Calculated properties

Compound & Symmetry & Case & Method & Result \\
\hline
Ca$_{3}$Y$_{3}$Pd$_{7}$ & #146 & - & DFT (r2SCAN) & volume 21.9 Å³/atom \\
MnClF & #59 & bands: r2scan & constrained RPA (on r2SCAN's bands without spin) & repulsion U in the frontier d bands by constrained RPA 6.5 eV; Hund's coupling J in the frontier d bands by constrained RPA 0.55 eV; ratio U/W of the frontier d bands by constrained RPA 2.46; ratio of the cost of moving an electron between two ions to its orbitals' spread by hopping 9.43 \\
Ga$_{3}$InAs$_{4}$ strained by +1.4% & - & - & golden rule with model ε(q) on k·p from HSE with spin-orbit coupling, exact exchange interpolated by composition & log10 of the direct electron Auger coefficient Cn -30.43 cm⁶/s; log10 of the direct hole Auger coefficient Cp -28.08 cm⁶/s \\
NpHg$_{2}$Cd$_{2}$ & #166 & - & DFT (r2SCAN) & volume 24.4 Å³/atom \\